## indium gallium oxide (amorphous, 1 In per 2 Ga), Ga atom (bonded to 5 O at 1.82 to 2.25 Å), non-defective cell, melt-quench realization 8
LAK on r²SCAN geometries results
remark: such values missed their lab check; a learned potential made the glass
quadrupole coupling C_Q of ⁷¹Ga: 23.1 MHz

## indium gallium oxide (amorphous, 1 In per 1 Ga), Ga atom (bonded to 6 O at 1.93 to 2.34 Å), non-defective cell, melt-quench realization 6
LAK on r²SCAN geometries results
remark: such values missed their lab check; a learned potential made the glass
quadrupole coupling C_Q of ⁷¹Ga: 17.7 MHz